## B1 ZrN
MS2 results
density of states N(E) averaged over approximately E_F ± 0.2 eV: 0.325 states/eV per atom
mean Fermi velocity ⟨v_F⟩: 10.39 10⁵ m/s

## Ag₃CuAu₂Sn₂ in No. 6
r²SCAN results
density of states N(E) averaged over approximately E_F ± 0.2 eV: 0.262 states/eV per atom